- Ba2HgZnO4 [P4/mmm]: HSEsol calculated band gap 0.78 eV
- WC-type molybdenum mononitride [P-6m2, no. 187]: WC calculated band gap 0.00 eV; vs measured: MoN (hexagonal, ordered, P63mc): band gap 0 eV (a metal, no gap)
- hexagonal cobalt(II) telluride [P6_3/mmc, no. 194]: r2SCAN+SOC calculated band gap 0.00 eV
- cubic lead chloride [Fm-3m, no. 225]: HSE calculated band gap 4.36 eV; vs measured: PbCl2 (orthorhombic, Pnma): band gap 4.86 eV (5 K, from n=1 and n=2 excitons, assumed hydrogenic, exciton series)
- trigonal Zr2TiS3Se3 [P3m1, no. 156]: rSCAN calculated band gap 0.24 eV
- wurtzite aluminum nitride: B3PW91 calculated band gap 6.14 eV; vs measured: band gap 6.2 eV (wurtzite, 300 K, direct)
- HfSe2 [P63mc]: HSE06@PBE calculated band gap 1.13 eV; vs measured: HfSe2 (P-3m1): band gap 1.1 eV
- Au2WS4 [P-42m]: PBE+D3(BJ) calculated band gap 0.73 eV